## ScZr3Ni2 intermetallic in Pmc2_1
r2SCAN meta-GGA results
elastic stiffness constant C44: 33.9 GPa
elastic stiffness constant C55: 41.0 GPa
elastic stiffness constant C66: 28.7 GPa

## La2Ag3Al5 intermetallic in Ibam
r2SCAN meta-GGA results
elastic stiffness constant C44: 56.3 GPa
elastic stiffness constant C55: 52.5 GPa
elastic stiffness constant C66: 54.4 GPa